Si3Sb4 in P63/m
functional: PET-OMat-S (machine-learned potential)
lowest optical phonon at the zone centre (negative if imaginary): -53.81 cm⁻¹

anti-PbCl2-type Rb2S
functional: GGA-PBEsol
energy relative to the Fm-3m structure: 18.72 meV/atom

InGa2AlTe4 in P3m1
functional: vdW-DF-cx
remark: doubtful: the gap is so narrow that the bands may be inverted
hole mass (harmonic mean over directions): 0.195 m_e

GaAl6BN8 in P-42m
functional: PET-OMAD-S (machine-learned potential)
bulk modulus: 208 GPa

In2NP in P3m1, No. 156, +3% shear, axes [1-100] and [0001]
functional: GGA-PBE
energy relative to the unstrained cell: 1.607 meV/atom
shear stress: 0.819 GPa

MoPN3 in Amm2
functional: GGA-PBEsol
remark: doubtful
density of states within about 0.2 eV of the Fermi level: 0.182 states/eV per atom

TiVO4 in Cm, No. 8
functional: GGA-PBE
shortest distance from V to another atom: 1.711 Å

In2SeS in P-3m1, No. 164
functional: PBE+D3(BJ)
elastic constant C33: 37.47 GPa
elastic constant C44: 9.39 GPa
Poisson's ratio (Hill average): 0.274